compound & case & theory & remark & result \\
\hline
the reactant complex of the gas-phase protolysis Sc(CH3O)2Cl + CH3OH → Sc(CH3O)3 + HCl & singlet & PW6B95-D3(BJ)//ωB97X-D3(BJ) & not checked against measurements & enthalpy minus the summed enthalpies of the isolated reactants, all at 298 K -102.4 kJ/mol \\
diamond-cubic Ge & O interstitial neighboring a substitutional P dopant (O_i–P_Ge), at the measured lattice, charge +1, Cs symmetry, local vibrational mode: the 2nd highest of 4 & DFT (PBEsol) & - & harmonic wavenumber for a supercell of 64 lattice sites with single-k-point sampling 428 cm^-1 \\